{"formula": "ZnV2O6 (zinc vanadium oxide)", "sg": "Cmce", "xc": "DFT (r2SCAN)", "hole self-trapping energy [eV]": 0.34, "depth of the hole polaron level [eV]": 1.70}
{"formula": "Sr2VO4I", "sg": "Pbcm", "xc": "DFT (r2SCAN)", "hole self-trapping energy [eV]": 0.54, "depth of the hole polaron level [eV]": 1.64}
{"formula": "KNaTiO2(O2)", "sg": "C2/c", "xc": "DFT (r2SCAN)", "hole self-trapping energy [eV]": 1.21, "depth of the hole polaron level [eV]": 2.62}
{"formula": "ZnZrO3 (zinc zirconium oxide)", "sg": "R3c", "xc": "DFT (r2SCAN)", "hole self-trapping energy [eV]": 0.50, "depth of the hole polaron level [eV]": 1.39}
{"formula": "PbZrO3 (lead zirconium oxide)", "sg": "R-3", "xc": "r2SCAN+rVV10", "hole self-trapping energy [eV]": 0.13, "depth of the hole polaron level [eV]": 0.91}
{"formula": "B5O3N3", "sg": "P-62m", "xc": "r2SCAN+rVV10", "remark": "no self-trapped carrier was found", "hole self-trapping energy [eV]": 0.00}
{"formula": "Sn3Si2O(PO4)6", "sg": "R-3", "xc": "DFT (r2SCAN)", "hole self-trapping energy [eV]": 0.94, "depth of the hole polaron level [eV]": 2.49, "O-site self-trapped hole (STH) level above the valence band edge [eV]": 2.49}
{"formula": "scheelite HfGeO4", "xc": "DFT (r2SCAN)", "hole self-trapping energy [eV]": 0.50, "depth of the hole polaron level [eV]": 1.58}
{"formula": "NaCaHO", "sg": "Pm", "xc": "r2SCAN+rVV10", "hole self-trapping energy [eV]": 0.83, "depth of the hole polaron level [eV]": 1.86}
{"formula": "K19BaO(CN2)8F3", "sg": "C2", "xc": "r2SCAN+rVV10", "hole self-trapping energy [eV]": 1.02, "depth of the hole polaron level [eV]": 2.08}
{"formula": "ordered Sr0.25Ca0.75O", "sg": "Cmmm", "xc": "DFT (r2SCAN)", "hole self-trapping energy [eV]": 0.31, "depth of the hole polaron level [eV]": 1.09}
{"formula": "S3O7", "sg": "P1", "xc": "r2SCAN+rVV10", "hole self-trapping energy [eV]": 1.00, "depth of the hole polaron level [eV]": 2.51}
{"formula": "Ta2O5 (tantalum oxide)", "sg": "Fm-3m", "xc": "DFT (r2SCAN)", "hole self-trapping energy [eV]": 1.05, "depth of the hole polaron level [eV]": 2.41}
{"formula": "Cs3ScBr6 (cesium scandium bromide)", "sg": "R-3c", "xc": "r2SCAN+rVV10", "hole self-trapping energy [eV]": 0.78, "depth of the hole polaron level [eV]": 2.24}
{"formula": "Si9O17", "sg": "P3_1", "xc": "DFT (r2SCAN)", "hole self-trapping energy [eV]": 0.39, "depth of the hole polaron level [eV]": 1.54}
{"formula": "Zn2PH2F3", "sg": "Pmmn", "xc": "r2SCAN+rVV10", "hole self-trapping energy [eV]": 0.78, "depth of the hole polaron level [eV]": 2.04}